{"compound": "(001) slab of HfO2 in the monoclinic P21/c phase between shorted Ir(110) capacitor plates", "system": "8 cation planes thick, polar-phase lattice imposed, twofold axis a aligned with the polar phase's long axis, fcc iridium strained to the film, atomically sharp single-domain model", "method": "LDA on r²SCAN+rVV10 geometries", "remark": "not checked against measurements", "energy relative to the same capacitor with a polar film [meV per formula unit]": -31, "part of the energy relative to the polar capacitor that comes from the two interfaces and the field [J/m²]": 0.14}
{"compound": "a shorted capacitor of tetragonal (P42/nmc) HfO2 (100) between Ta-ended TaN(111) electrodes", "system": "8 cation planes thick, clamped to the polar phase's lattice, pseudocubic indices, fourfold axis in the plane along the polar phase's long axis, rock-salt TaN strained to fit the film, abrupt single-domain model", "method": "PBEsol on r²SCAN+rVV10 geometries", "remark": "not checked against measurements; an electrode reconstructed; an electrode reconstructed in the reference capacitor", "energy relative to the same capacitor with a polar film [meV per formula unit]": 112, "part of the energy relative to the polar capacitor that comes from the two interfaces and the field [J/m²]": 0.28}
{"compound": "Hf0.5Zr0.5O2(100) thin-film capacitor (tetragonal P42/nmc phase, Ni(001) electrodes, short-circuited)", "system": "8 cation planes thick, ordered alloy, clamped to the polar phase's lattice, pseudocubic indices, fourfold axis in the plane along the polar phase's long axis, fcc Ni strained to fit the film, abrupt single-domain model", "method": "PBEsol with a finer k-mesh on r²SCAN+rVV10 geometries", "remark": "not checked against measurements", "energy relative to the same capacitor with a polar film [meV per formula unit]": 80}